Simulation summary

Calculations on α-Cs$_{2}$MoO$_{4}$ (Pnma, orthorhombic) with r²SCAN yield a self-trapped electron level depth of 2.23 eV and an electron self-trapping energy of 1.01 eV.
Calculations on Hf$_{3}$N$_{2}$ (P6$_{3}$mc, hexagonal) with r²SCAN yield an elongation of the equilibrium crystal shape of 1.15, an equilibrium morphology flatness of 1, a fraction of the Wulff shape covered by the predominant {hkl} family of 50 %, a Wulff-averaged surface energy of 2.194 J m-2, an E$_{form}$ (5 nm NP) of -1.322 eV atom⁻¹ and a sphericity of the Wulff shape of 0.94.